Relaxed structures from a DFT study of Ti substituting for Ru at the Σ9 (221)[1-10] symmetric tilt grain boundary in CsCl-type RuAl

They can include metastable forms and reference structures, such as a clean host or a free molecule. Learned potentials proposed many of the starting structures, and made any amorphous part.

A slab (Al72Ru71Ti, net moment 4 μB), relaxed in r2SCAN with the first 21 atoms held:
144
Lattice="6.328 6.328 0 -6.328 6.328 0 0 0 36.23" pbc="T T F"
Al -2.109 6.254 15.664
Al 2.109 6.254 15.664
Al 0 12.582 15.664
Ru -4.219 7.867 16.067
Ru 0 7.867 16.067
Ru 4.219 7.867 16.067
Ru -2.109 4.2 17.331
Ru 2.109 4.2 17.331
Al -4.219 5.71 17.33
Al 0 5.71 17.33
Al 4.219 5.71 17.33
Ru 0 10.528 17.331
Al 0 2.807 17.37
Al -2.109 9.135 17.37
Al 2.109 9.135 17.37
Ru -4.219 7.859 18.601
Ru 0 7.859 18.601
Ru 4.219 7.859 18.601
Al -2.109 6.256 18.995
Al 2.109 6.256 18.995
Al 0 12.584 18.995
Ru -4.517 4.848 6.401
Ru 4.514 4.847 6.401
Ru -0.001 5.45 6.366
Al -0.002 0.214 6.734
Al -2.408 6.192 6.734
Al 2.407 6.192 6.732
Ti 0 7.507 7.126
Ru -4.259 7.749 7.261
Ru 4.257 7.75 7.262
Al -0.001 2.865 7.728
Al -2.229 9.133 7.809
Al 2.226 9.135 7.81
Ru -0.002 10.533 8.06
Ru -2.089 4.196 8.159
Ru 2.087 4.196 8.158
Al -4.194 5.655 8.78
Al 4.192 5.655 8.779
Al -0.001 5.477 8.87
Ru -2.023 7.036 9.157
Ru 2.02 7.036 9.156
Ru -0.001 0.703 9.26
Al -4.203 8.429 9.742
Al 4.201 8.429 9.742
Al -0.001 8.497 9.798
Ru -0.001 3.45 10.249
Ru -2.104 9.846 10.223
Ru 2.103 9.846 10.223
Al -2.101 4.89 10.678
Al 2.1 4.89 10.678
Al -0.001 11.234 10.681
Ru -4.211 6.322 11.213
Ru 0 6.34 11.199
Ru 4.21 6.322 11.213
Al -2.108 7.761 11.75
Al -0.001 1.413 11.778
Al 2.107 7.76 11.75
Ru -2.112 2.806 12.24
Ru 2.11 2.807 12.24
Ru -0.001 9.146 12.251
Al -0.001 4.195 12.685
Al -2.115 10.514 12.694
Al 2.113 10.514 12.695
Ru -2.111 5.634 13.167
Ru 2.109 5.633 13.167
Ru -0.001 11.955 13.173
Al -4.217 7.005 13.643
Al 0 7 13.639
Al 4.216 7.005 13.643
Ru 0 2.111 14.409
Ru -2.107 8.432 14.399
Ru 2.107 8.432 14.399
Al -2.114 3.615 14.676
Al 2.115 3.614 14.676
Al 0 9.943 14.686
Ru -4.222 4.899 15.142
Ru 0 4.892 15.143
Ru 4.221 4.899 15.142
Ru -4.219 4.891 19.519
Ru 0 4.892 19.519
Ru 4.219 4.89 19.519
Al -2.109 3.607 19.982
Al 2.109 3.607 19.982
Al 0 9.935 19.983
Ru 0 2.098 20.279
Ru -2.109 8.426 20.279
Ru 2.109 8.425 20.279
Al -4.219 6.989 21.029
Al -0.001 6.989 21.03
Al 4.218 6.989 21.029
Ru -2.11 5.624 21.49
Ru 2.108 5.624 21.49
Ru -0.001 11.952 21.489
Al -0.001 4.188 21.976
Al -2.11 10.516 21.976
Al 2.109 10.516 21.976
Ru -2.11 2.798 22.42
Ru 2.109 2.798 22.42
Ru 0 9.126 22.421
Al -0.001 1.427 22.899
Al -2.11 7.755 22.899
Al 2.109 7.755 22.899
Ru -4.219 6.322 23.477
Ru -0.001 6.322 23.477
Ru 4.218 6.322 23.477
Al -2.11 4.882 23.955
Al 2.109 4.882 23.955
Al -0.001 11.21 23.955
Ru 0 3.507 24.444
Ru -2.11 9.835 24.444
Ru 2.109 9.835 24.444
Al -2.109 2.123 24.914
Al 2.109 2.123 24.914
Al 0 8.451 24.914
Ru 0 0.68 25.411
Ru -2.109 7.008 25.411
Ru 2.109 7.008 25.411
Al -4.219 5.586 25.973
Al 0 5.586 25.973
Al 4.218 5.586 25.973
Ru -2.11 4.217 26.448
Ru 2.109 4.217 26.448
Ru -0.001 10.545 26.448
Al -0.001 2.788 26.904
Al -2.11 9.116 26.904
Al 2.109 9.116 26.904
Ru -4.219 7.711 27.359
Ru -0.001 7.711 27.359
Ru 4.218 7.711 27.359
Al -0.001 0.001 27.902
Al -2.11 6.329 27.902
Al 2.108 6.329 27.902
Ru -4.22 4.895 28.494
Ru -0.001 4.895 28.494
Ru 4.218 4.895 28.494
Al -2.11 3.473 28.871
Al 2.109 3.473 28.871
Al -0.001 9.801 28.871
Ru 0 2.109 29.372
Ru -2.11 8.437 29.372
Ru 2.109 8.437 29.372
Al -4.219 7.091 29.735
Al -0.001 7.091 29.735
Al 4.218 7.091 29.735
